r²SCAN gives tetragonal CsNa<sub>2</sub>SbSe<sub>4</sub> (I-42m, No. 121) a hole mass (harmonic mean over directions) of 1.688 m_e.